DFT results

formula; space group; case; functional; remark; result
CH3CCH on Al/Ni-terminated NiAl(110) in the presence of preadsorbed Al(CH3) (5.3 × 10¹⁴ cm⁻²); -; simulation cell of 0.94 nm² in the surface plane; rev-vdW-DF2; this method missed its lab check on clean surfaces; "chemisorption or physisorption energy (negative if bound) -1.77 eV; change in E_ads with respect to the pristine surface (positive = less strongly bound) 0.23 eV"
a free-standing (001) film of 6 cation layers cut from polar orthorhombic (Pca21) ZrO2; -; polar axis c, 1×2 cell, with 2 × (OH⁻ added on the positive face and H⁺ added on the negative face), doped with 2 Dy for Zr and 1 O vacancy per 53 Å² cell, dopants in the outermost cation layer at the polarization's negative face; r2SCAN+rVV10; not checked against measurements; "average effective coordination number of Dy 5.35; mean Dy–ligand bond length 2.234 angstrom; mean net atomic charge of Dy from Bader analysis 2.12 e; minimum distance between dysprosium atoms 5.24 angstrom; minimum distance r_min from Dy to the O vacancy site 1.94 angstrom; average change in bond vectors far from the dopants 0.01 angstrom"
cleavage of the Si-N bond in SiF3-N(SiH3)2 (Si3N4 cluster model) by aqueous HF in the presence of H3PO4; -; 3 extra explicit H2O, [preassociated etchant] = 1 M, associative mechanism; LC-ωPBE-D3(BJ)/SMD//B3LYP-D4; "this method missed its lab check; the change with temperature is unreliable; another of the molecules may react from a side branch more easily; ωB97M-V's Si-N barriers are far below those from measured etch rates"; log₁₀(k_TST/s⁻¹) per bond (80 °C, [preassociated etchant] = 1 M) 6.2
reaction Rh(hfac)(CO)2* → Rh(hfac)(CO)* + CO* on Rh(211) precovered with 11.2 B per nm²; -; 1.78 nm² cell, hfac: hexafluoroacetylacetonate; RPBE//rev-vdW-DF2; -; "activation energy from the adsorbed reactant 0.08 eV; apparent activation barrier, referenced to the gas-phase reactant -0.47 eV"
CO2 (one molecule) on free-standing h-BN monolayer with a mono-H-terminated 13-atom pore (the three rings about one B, 9 rim atoms); -; at the top of the permeation barrier; r2SCAN+rVV10; -; "largest C-O bond length in the molecule 1.169 angstrom; pore expansion (mean in-plane displacement of the nearest atoms away from the guest) 0.03 angstrom; max. atomic displacement (sheet) 0.33 angstrom; distortion energy of the sheet 0.03 eV; total spin moment M_s 0.00 Bohr magnetons"
reaction Ru(hfac)2(CO)2* → Ru(CF3C(O)CC(CF3)O)(hfac)(CO)2* + H* on Ru(0001) precovered with 13.2 Al per nm²; -; 1.59 nm² cell, hfac: hexafluoroacetylacetonate; harmonic transition-state theory on RPBE//rev-vdW-DF2; "the barrier may be too high, as the path starts above the reactants' lowest state; the surface itself rearranges; the layer rearranges into a higher form than its reference, and a lower one may exist; the search may have missed a lower arrangement of the layer; may be too fast, as any rise to the separated fragments isn't counted"; log10 of the probability of reaction per surface impingement from the gas at 300 °C -23.7
amorphous In-Zn-O with In:Zn = 2:1; -; "O atom (bonded to 3 In; 3.39 Å from the defect) at an O vacancy holding two H (charge 0; as two H on metals; the missing O was bonded to 4 In; nearest metals In at 1.9 Å, In at 2.1 Å, In at 2.4 Å, In at 2.6 Å and In at 3.4 Å)"; r²SCAN; "such values missed their lab check; a learned potential made the glass"; "¹⁷O quadrupole coupling C_Q (eQV_zz/h) 5.57 MHz; electric field gradient asymmetry parameter 0.48"
protolytic elimination of HCl from SiCl(NH2)3 + NH3 to form Si(NH2)4 in the gas phase; -; -; PBE0-D3(BJ)//ωB97X-D3(BJ); the same calculation in ωB97M-V missed its lab check on activation energies; TS enthalpy at 298 K relative to separated reactants (singlet pathway, step 2 of 2) -9.1 kJ/mol
excess nitrogen atom in a-TiSi; -; in one cell, at the most stable site, with nearby atoms Si 1.86, Ti 2.00, Ti 2.09, Ti 2.14, Ti 2.17, Ti 2.45 Å away, without zero-point energy; PBEsol on rescaled r2SCAN geometries; "not checked against measurements; a learned potential made the glass"; lowest site solution energy per atom referenced to gaseous N2 -2.18 eV
hafnon (hafnium(IV) silicate); -; point defect B_Si, total magnetic moment 1 μB for q = 0 and 0 μB for q = -1; HISS; this method missed its lab check; "charge-state transition level (-/0) referenced to the VBM 1.83 eV; charge-state transition level (-/0) under the CBM 6.38 eV"
2H-aluminium nitride; -; C_N–Ga_Al, energetically preferred configuration in each charge state; HSE; "its two charges lie on unlike sites or axes; not checked against measurements"; "charge-state transition level (-/0) referenced to the VBM 1.65 eV; dε(0/-1)/dP, referenced to the VBM 4 meV/GPa; pressure derivative of the (0/-1) level depth below the conduction-band minimum 40 meV/GPa"
interstitial H in amorphous In-Ga-Mg oxide (In:Ga:Mg = 1:1:1); -; 154-atom sample no. 2, Fermi level at the conduction band minimum, against ½H2; DD-PBE0; "a learned potential made the glass; not checked against measurements; includes a lasting rearrangement of the glass"; formation energy at the energetically preferred site for a hydroxyl beside a pair of trapped electrons, net charge -1 -0.61 eV
initially bare W(110), after adsorbing 3.5 I per nm²; -; 0.85 nm² cell; r2SCAN+rVV10; from a provisional projection; "initial-state average ICOHP of the back bonds to W left unbroken, for surface W that gains 1 added I neighbors -2.60 eV; mean ICOHP per intact W–W back bond in the modified surface, surface W carrying 1 added I -2.52 eV"
bulk GaSb (F-43m) in which Ge substitutes for 6.25% of the Sb (N_Ge = 1.1×10²¹ cm⁻³); -; regular array of uncharged dopant atoms, r2SCAN+rVV10-optimized cell of the undoped host, spin-orbit effects omitted; LAK on r2SCAN geometries; not checked against measurements; number of valence-band holes per acceptor 1
single In adatom on θ-TaN(0001) carrying a complete NH layer on the next N sites; -; -; RPBE; "the same calculation in r2SCAN+rVV10 missed its lab check on metal adatoms; an idealized termination"; adatom adsorption energy E_ads (gas-phase atom as zero, negative if bound) -1.174 eV
rutile titanium(IV) oxide; P42/mnm, #136; point defect Ru_Ti, charge -1, spin 1/2, about D2h symmetry; DD-PBE0 on HSE06 geometries; -; "total oxygen spin population 0.18 electrons; total ruthenium spin population 0.80 electrons; total titanium spin population 0.02 electrons"
Si–N bond cleavage in SiF3-N(CH3)2 (a cluster model of SiCN) by OH⁻ in aqueous solution; -; extra explicit waters: 3, etchant: 1 M, mechanism: associative; r2SCAN-D4/SMD//B3LYP-D4; "this method missed its lab check; no saddle was found, so a constrained structure stands in for it"; Gibbs free energy of the fourth transition state (Si-N bond cleavage) relative to the separated reactants at 25 °C -63.1 kJ/mol
tetragonal Nb4N3; I4/mmm, #139; point defect Fe_Nb, most stable of the symmetry-inequivalent sites; optB86b-vdW on r2SCAN geometries; not checked against measurements; Fe impurity formation energy, referenced to bulk Fe and bulk Nb 2.23 eV
amorphous InGaZnO4 cooled from the melt at 270 K/ps; -; "H atom (neighbours Zn at 1.75 Å (which has 3 O), In at 1.88 Å (4 O); nearest O at 2.65 and 2.68 Å) at an O vacancy holding one H (charge 0; as H on metal; the missing O was bonded to 2 In and 1 Zn; nearest metals In at 2.0 Å, Zn at 2.1 Å, In at 2.6 Å, Ga at 3.2 Å and Ga at 3.3 Å)"; r²SCAN; "not checked against measurements; a learned potential made the glass; it may ionize in a larger cell; this form is never the stable one in HSE06"; "¹H isotropic hyperfine parameter a 13.7 MHz; ¹H HFCC (smallest-magnitude principal component) 12.4 MHz; ¹H hyperfine interaction along the principal axis of second-strongest coupling 12.6 MHz; ¹H A-tensor principal value (largest by absolute value) 16.2 MHz"
Ti(N(CH3)2)Cl2 adsorbed on Si-terminated C49-TiSi2(021) (axes a < c < b); -; -; rev-vdW-DF2; this method missed its lab check; ΔE_f (vs. Ti(s), CH4(g), NH3(g), HCl(g), H2(g)) -2.66 eV
otherwise clean Si(111)-2×2 with adatoms; -; reaction F* + H* → HF(g) (recombinative desorption) at an adatom and the nearest rest atom (Si-F and Si-H), 1.54 nm² cell; rev-vdW-DF2//r2SCAN+rVV10; not checked against measurements; "E_rxn to fully separated products 2.67 eV; surface reaction energy excluding product desorption 2.30 eV; E_des (product) 0.37 eV"
the reaction Co(CH2CHCH2)(CO)3(g) + 3/8 (CH3)3CNH2(g) → Co(s) + 3/8 CH3C(CH2)NH2(g) + 13/8 CH2CCH2(g) + 3/2 CO2(g); -; -; ωB97M(2) with measured sublimation enthalpies; the same calculation in ωB97M-V missed its lab check; reaction enthalpy ΔH at T = 298 K 4.25 eV
baddeleyite-type hafnium dioxide; -; Al_Hf–Cu_i, energetically preferred configuration in each charge state; HSE; not checked against measurements; "relaxation volume in charge state 0 0.8 Å³; formation energy sensitivity to equibiaxial tensile strain in the (001) plane for the defect with charge 0, ∂E_form/∂ε 83 meV/%; ∂E_form/∂ε for [100] uniaxial loading with free lateral relaxation, tensile strain positive, charge 0 19 meV/%"
interstitial metal atom, Mo, in a-SiN:H with hydrogen concentration of 20 at.%; -; charge state 0, averaged over cells; r²SCAN; the glass is a bond-switching model; "Mo Bader charge, initial configuration of migration 1.16 e; net magnetic moment (spin) before the hop 1 Bohr magnetons; minimum Mo–neighbour separation at the beginning of the migration path 1.71 angstrom; elastic strain energy of the glass network at the start of migration 7.32 eV"
β-Si3N4(0001) covered with NH2 (6.0 nm⁻²) and NH (6.0 nm⁻²); -; "band of the bend of NH bonded to two Si (the highest in wavenumber of 3 such; one mode per cell) at the reacting site before the step N-HfCl3* + NH3 → N-HfCl2(NH2)* + HCl (earlier: HfCl4 binds at N-H and loses Cl as HCl), lateral cell size 1.5 nm²"; GGA-PBEsol; not checked against measurements; surface-normal component of the infrared intensity per cell 6.7 km/mol
single Y interstitial in amorphous SiO2 containing one OH group for every six Si atoms; -; q = 0, ensemble mean over amorphous models, lowest-energy site in each; r²SCAN; the glass is a bond-switching model; "q_Bader(Y) 2.03 e; total magnetization 1 Bohr magnetons"
cubic molybdenum (Mo); Im-3m, #229; pair of substitutional Ti and S atoms on the Mo sublattice, cell with 108 lattice sites, actual separation 4.30 Å, nominal site separation 4.46 Å, 2 mutual host neighbours; r²SCAN; -; "V_rel(pair) − ΣV_rel(isolated defects) 0.1 Å³; maximum host-atom displacement 0.04 angstrom; Ti Bader charge 1.22 e; shortest Ti-Mo interatomic distance 2.74 angstrom; displacement of Ti from the ideal lattice site 0.01 angstrom; S Bader charge -1.04 e"
PH3 adsorbate on Ge(110) with a complete Ge–H termination layer; -; associative (non-dissociative) adsorption at 0.74 nm⁻²; r2SCAN+rVV10; -; "shortest nonbonded P···H distance between adsorbate P and surface H 3.03 angstrom; maximum adsorption-induced P–H bond length change 0.001 angstrom"
diamond (carbon); -; point defect Ga_C, charge +1, spin 1, about C3v symmetry, nucleus: C with 4 C at 1.52 to 1.55 Å, 2.34 Å from the atom with the most spin, mean of 3 alike; DD-PBE0 on HSE06 geometries; probably depends on the cell's size; "isotropic ¹³C hyperfine coupling constant 5.20 MHz; dipolar ¹³C hyperfine coupling constant T (A∥ = a_iso + 2T) 2.13 MHz; spin density integrated over the atom's Voronoi cell 0.029 electrons"
Si3N4/Al0.25Ga0.75N stack with interfaces on the polar Al0.25Ga0.75N faces; -; "N atom (bonded to 1 H at 1.03 Å, 2 Si at 1.84 to 2.10 Å and 1 Ga at 2.03 Å; 3.4 Å from the defect's centre; 1.3 Å into the amorphous Si3N4 from the interface at the metal face (0001) of Al0.25Ga0.75N) at a Ga dangling bond (backed by three N) (charge -1; 0.5 Å into the Al0.25Ga0.75N from the interface at the metal face (0001) of Al0.25Ga0.75N) in a stack"; HSE06 ΔSCF; "atoms' shifts narrowly missed their lab check; one small model of the interface; the defect has rebonded away from its first site; includes this model's interface dipole"; N 1s binding energy minus its average over interior sites of the Al0.25Ga0.75N without the defect 0.53 eV
cubic aluminium arsenide (AlAs); F-43m, #216; recoil event initiated on the arsenic sublattice, 4 Al nearest neighbours, 144-atom supercell at 0 K, initial velocity ~3° from [110] and 33° from the vector to one of those neighbours, aimed to pass 0.2 Å from the As atom 4.0 Å ahead; r2SCAN molecular dynamics; not checked against measurements; "stored defect energy after relaxation (32.6 eV PKA) 5.79 eV; stored defect energy after relaxation (35.7 eV PKA) 5.79 eV"
product complex of the gas-phase ligand exchange Rh(hfac)(CO)2 + AlCl3 → RhCl(CO)2 + Al(hfac)Cl2; -; "singlet; hfac: hexafluoroacetylacetonate"; ωB97X-D3(BJ); -; "aluminum–oxygen distance for the bond that the reaction forms 1.85 angstrom; Mayer bond index of the Al-O bond that the reaction creates 1.36"